First-principles data

180-degree domain wall lying in the (100) plane of tetragonal PbTi0.667Hf0.333O3, single random configuration of 180 sites
functional: HSE06 on r²SCAN+rVV10 geometries
remark: not checked against measurements; the walls aren't all flat
domain wall energy density: 130 mJ/m²

the 180° domain wall on (31-40) in wurtzite CuI, an IDB* with a kink every 3½ cells, whose step moves those kinks, at -3% biaxial strain across the polar axis
functional: DFT (PBEsol)
remark: not checked against measurements; a lower form on the path isn't counted
domain wall energy density: -21.5 mJ/m²
DW migration barrier (whole wall, one step): 51.9 mJ/m²

180° DW on (11-20) in wurtzite-type CuBr, (11-20) armchair IDB, εxx = εyy = +3% with z ∥ c
functional: LDA on r²SCAN+rVV10 geometries
remark: not checked against measurements
domain wall energy density: 25 mJ/m²
DW migration barrier (whole wall, one step): 63.1 mJ/m²

the 180° domain wall on (10-10) in wurtzite AlN, the zigzag inversion boundary IDB*, at +2% biaxial strain across the polar axis
functional: r2SCAN meta-GGA
remark: not checked against measurements
domain wall energy density: 222 mJ/m²
DW migration barrier (whole wall, one step): 434.4 mJ/m²
polarization jump across the domain wall: 251.0 μC cm⁻²

the 180° domain wall on (10-10) in wurtzite Al0.926Mg0.037Ti0.037N, the zigzag inversion boundary IDB*, one random arrangement of 216 sites
functional: PBEsol on r²SCAN+rVV10 geometries
remark: not checked against measurements
domain wall energy density: 228 mJ/m²
mean domain-wall motion barrier (rigid planar wall, one step): 442 mJ/m²

the 180° domain wall on (21-30) in wurtzite CdS, an IDB* with a kink every 2½ cells, whose step moves those kinks
functional: r2SCAN meta-GGA
remark: not checked against measurements
domain wall energy density: 118.6 mJ/m²
DW migration barrier (whole wall, one step): 61.8 mJ/m²
polarization jump across the domain wall: 104.7 μC cm⁻²

the 180° domain wall on (31-40) in wurtzite InN, an IDB* with a kink every 3½ cells, whose step moves those kinks
functional: DFT (PBEsol)
remark: not checked against measurements; one structure has almost no gap
domain wall energy density: 228.1 mJ/m²
DW migration barrier (whole wall, one step): 97.8 mJ/m²

180° DW on (21-30) in wurtzite-type Al0.870B0.130N, array of kinks spaced 2.5 cells apart on an IDB*, wall moves as the kinks move, one random distribution of the atoms over 216 sites
functional: HSE06 on r²SCAN+rVV10 geometries
remark: not checked against measurements
domain wall energy density: 263 mJ/m²

the 180° domain wall on (10-10) in wurtzite Zn0.917Ca0.083O, the zigzag inversion boundary IDB*, one random arrangement of 216 sites
functional: r²SCAN on r²SCAN+rVV10 geometries
remark: not checked against measurements
domain wall energy density: 132 mJ/m²
mean domain-wall motion barrier (rigid planar wall, one step): 225 mJ/m²

180° polarization domain wall on the (010) plane of orthorhombic Hf0.944Ti0.056O2 (space group No. 29, Pca2_1), same tetragonal pattern on both sides, polar layers in registry, one random alloy configuration, 216-site supercell
functional: r²SCAN+rVV10
remark: not checked against measurements
domain wall energy density: 378 mJ/m²
mean barrier for the wall to move one step, held flat (with oxygen staying in its cation tetrahedron): 78 mJ/m²

180° polarization domain wall on the (010) plane of orthorhombic ZrO2 (space group No. 29, Pca2_1), with the tetragonal pattern reversed and the polar layers in register, which is locally Pbca, strained across the polar axis by 0% along a and -3% along b
functional: r²SCAN+rVV10
remark: not checked against measurements
domain wall energy density: -62.6 mJ/m²
energy barrier for rigid translation of the entire wall by one step, O crossing the cation plane: 133.1 mJ/m²
field that removes the barrier for the whole wall to move at 0 K (with oxygen crossing the cation plane): 7.8 MV/cm
wall polarization change ΔP, with oxygen crossing the cation layer: 126.9 μC cm⁻²
excess length normal to the domain wall: -5 pm

180° polarization domain wall on the (010) plane of orthorhombic Zr0.929Ti0.071O2 (space group No. 29, Pca2_1), wall type with switched tetragonal distortion and zero relative shift of the polar layers, equivalent locally to Pbca, one random distribution of the cations, 168 sites in the model
functional: r²SCAN+rVV10
remark: not checked against measurements
domain wall energy density: -14 mJ/m²
mean barrier for the wall to move one step, held flat (with oxygen crossing the cation plane): 190 mJ/m²

180° DW on (10-10) in wurtzite-type Al0.833Y0.083B0.083N, IDB* (zigzag) domain wall, one random supercell of 216 sites, no configurational averaging
functional: r²SCAN on r²SCAN+rVV10 geometries
remark: not checked against measurements; the walls aren't all flat
domain wall energy density: 215 mJ/m²
mean domain-wall motion barrier (rigid planar wall, one step): 547 mJ/m²

the 180° domain wall on (100) in polar orthorhombic (Pca21) Hf0.5Zr0.5O2, with the tetragonal pattern kept and the polar layers in register, cations ordered in planes that alternate along c, at -1% biaxial strain across the polar axis
functional: LDA on r²SCAN+rVV10 geometries
remark: not checked against measurements; the cell's two walls differ
domain wall energy density: 255.1 mJ/m²
coherent domain-wall motion barrier per step, with O kept in its cation tetrahedron: 93.1 mJ/m²

the 180° domain wall on (100) in polar orthorhombic (Pca21) HfO2, with the tetragonal pattern kept and the polar layers in register, strained across the polar axis by 0% along a and +1.5% along b
functional: r²SCAN+rVV10
remark: not checked against measurements
domain wall energy density: 241.6 mJ/m²
coherent domain-wall motion barrier per step, with O kept in its cation tetrahedron: 119.6 mJ/m²
intrinsic coercive field for rigid wall motion at 0 K, with O atoms staying within their cation tetrahedra: 14 MV/cm
ΔP across the domain wall with O confined to its cation tetrahedron: 103.8 μC cm⁻²
excess length normal to the domain wall: 3 pm

180° DW on (11-20) in wurtzite-type Al0.958La0.042N, armchair inversion domain boundary, single random configuration of 240 sites
functional: r²SCAN+rVV10
remark: not checked against measurements
domain wall energy density: 270 mJ/m²
mean domain-wall motion barrier (rigid planar wall, one step): 285 mJ/m²

180-degree domain wall lying in the (110) plane of tetragonal BaTiO3, ε11 = ε22 = -0.5%, P ∥ x3
functional: HSE06 on r²SCAN+rVV10 geometries
remark: not checked against measurements; the cell's two walls may interact
domain wall energy density: 8.1 mJ/m²

180° DW on (31-40) in wurtzite-type GaN, IDB* with kinks 3.5 u.c. apart, migration step = shift of the existing kinks, +3% biaxial strain ⊥ c
functional: r2SCAN meta-GGA
remark: not checked against measurements
domain wall energy density: 298.5 mJ/m²
DW migration barrier (whole wall, one step): 123.8 mJ/m²
polarization jump across the domain wall: 246.3 μC cm⁻²

180° DW on (31-40) in wurtzite-type MgTe, kinked IDB*, kink spacing 3½ cells, migrating by kink motion
functional: LDA on r²SCAN+rVV10 geometries
remark: not checked against measurements
domain wall energy density: 80.3 mJ/m²
DW migration barrier (whole wall, one step): 39.9 mJ/m²

the 180° domain wall on (10-10) in wurtzite Al0.167Ga0.833N, the zigzag inversion boundary IDB*, one random arrangement of 216 sites
functional: r²SCAN on r²SCAN+rVV10 geometries
remark: not checked against measurements
domain wall energy density: 319 mJ/m²
mean domain-wall motion barrier (rigid planar wall, one step): 557 mJ/m²

180° DW on (10-10) in wurtzite-type Al0.833Ca0.083Si0.083N, IDB* (zigzag) domain wall, one random supercell of 216 sites, no configurational averaging
functional: r²SCAN+rVV10
remark: not checked against measurements
domain wall energy density: 244 mJ/m²
mean domain-wall motion barrier (rigid planar wall, one step): 545 mJ/m²

180° DW on (10-10) in wurtzite-type LiI, IDB* zigzag inversion domain boundary, +3% biaxial strain perpendicular to the c axis
functional: LDA on r²SCAN+rVV10 geometries
remark: not checked against measurements
domain wall energy density: 20.1 mJ/m²
DW migration barrier (whole wall, one step): 42.4 mJ/m²

180° DW on (10-10) in wurtzite-type Al0.741Mg0.130Hf0.130N, IDB* (zigzag) domain wall, one random supercell of 216 sites, no configurational averaging
functional: LDA on r²SCAN+rVV10 geometries
remark: not checked against measurements
domain wall energy density: 176 mJ/m²
mean domain-wall motion barrier (rigid planar wall, one step): 330 mJ/m²

180° polarization domain wall on the (010) plane of orthorhombic Hf0.958Si0.042O2 (space group No. 29, Pca2_1), same tetragonal pattern on both sides, polar layers in registry, one random alloy configuration, 216-site supercell
functional: r²SCAN+rVV10
remark: not checked against measurements; the walls aren't all flat
domain wall energy density: 137 mJ/m²
mean barrier for the wall to move one step, held flat (with oxygen staying in its cation tetrahedron): 112 mJ/m²

180° DW on (31-40) in wurtzite-type ZnO, IDB* with kinks 3.5 u.c. apart, migration step = shift of the existing kinks, +1% biaxial strain ⊥ c
functional: r²SCAN+rVV10
remark: not checked against measurements
domain wall energy density: 189.2 mJ/m²
DW migration barrier (whole wall, one step): 55.7 mJ/m²
activationless field for motion of the whole domain wall at 0 K: 15 MV/cm
polarization jump across the domain wall: 161.4 μC cm⁻²

180° DW on (10-10) in wurtzite-type Al0.917Gd0.083N, IDB* (zigzag) domain wall, one random supercell of 216 sites, no configurational averaging
functional: LDA on r²SCAN+rVV10 geometries
remark: not checked against measurements
domain wall energy density: 194 mJ/m²
mean domain-wall motion barrier (rigid planar wall, one step): 515 mJ/m²

180-degree domain wall lying in the (100) plane of tetragonal KNbO3, ε11 = ε22 = -3%, P ∥ x3
functional: LDA on r²SCAN+rVV10 geometries
remark: not checked against measurements
domain wall energy density: 42.4 mJ/m²

180° DW on (10-10) in wurtzite-type BN, IDB* zigzag inversion domain boundary, +2% biaxial strain perpendicular to the c axis
functional: HSE06 on r²SCAN+rVV10 geometries
remark: not checked against measurements
domain wall energy density: 753.4 mJ/m²
DW migration barrier (whole wall, one step): 1652.7 mJ/m²

180° polarization domain wall on the (010) plane of orthorhombic Hf0.911Si0.089O2 (space group No. 29, Pca2_1), wall type with switched tetragonal distortion and zero relative shift of the polar layers, equivalent locally to Pbca, one random distribution of the cations, 168 sites in the model
functional: PBEsol on r²SCAN+rVV10 geometries
remark: not checked against measurements
domain wall energy density: 18 mJ/m²

180° DW on (10-10) in wurtzite-type AlP, IDB* zigzag inversion domain boundary, -3% biaxial strain perpendicular to the c axis
functional: LDA on r²SCAN+rVV10 geometries
remark: not checked against measurements
domain wall energy density: 251 mJ/m²
DW migration barrier (whole wall, one step): 516.7 mJ/m²

180° DW on (11-20) in wurtzite-type BeO, (11-20) armchair IDB, εxx = εyy = +4% with z ∥ c
functional: r2SCAN meta-GGA
remark: not checked against measurements
domain wall energy density: 206 mJ/m²
DW migration barrier (whole wall, one step): 249.4 mJ/m²
polarization jump across the domain wall: 227.6 μC cm⁻²

180° DW on (10-10) in wurtzite-type Al0.574Zn0.213Ti0.213N, IDB* (zigzag) domain wall, one random supercell of 216 sites, no configurational averaging
functional: LDA on r²SCAN+rVV10 geometries
remark: not checked against measurements
domain wall energy density: 207 mJ/m²